Pt(110)/cubic ZnS(110) was studied in r2SCAN+rVV10, where its shortest nearest-neighbour distance across the interface equals 2.28 angstrom and its interfacial dipole equals 0.902 eV.
IrO₂(110)/KZnF₃(100) was studied in r2SCAN+rVV10 (remark: this method failed a lab check: work of separation), where its work of interfacial separation equals 1.61 J/m².
amorphous Zr1O1.22N0.52 on 4H-SiC was studied in r2SCAN with hybrid band edges (remark: a learned potential made the glass; this method failed a lab check: barrier for electrons), where its conduction band discontinuity (Zr₁O₁.₂₂N₀.₅₂ relative to 4H-SiC) equals -0.390 eV.
ScAl₃N₄(010) [wurtzite (11-20)] on top of AlN(112̄0) was studied in r2SCAN+rVV10 with HSE06 band edges, where its valence band offset ΔEv (positive if lower in AlN) equals -0.00118 eV and its conduction band offset ΔEc (positive if lower in AlN) equals -0.606 eV.